Q: What does HSE06 give for Zr$_{2}$N$_{2}$Se(10$\bar{1}$1) (P6$_{3}$/mmc) (6.1 Å thick)?
A: The surface energy γ is 1.5 J/m^2.

Q: What does mBEEF give for a (10$\bar{1}$0)-oriented slab of Sc$_{3}$NiAl$_{3}$Si$_{2}$ (approximately 11 Å thick, indexed in the unit cell of the ordered structure)?
A: The DOS within ~0.2 eV of E$_{F}$ is 0.305 states/eV per atom.

Task: estimate the LAK result for Ba$_{2}$Sc$_{2}$Au$_{2}$Te$_{3}$Se$_{3}$ (Pm) (remark: doubtful: it includes the strain energy of another functional's geometry).
Answer: formation energy referenced to the P21/m phases of BaScAuTe$_{3}$ and BaScAuSe$_{3}$ 60.43 meV atom⁻¹

Task: estimate the MACE-MPA-0 (machine-learned potential) result for Mg$_{2}$Pb$_{2}$SnS$_{5}$ (R$\bar{3}$m).
Answer: V/N 23 Å^3/atom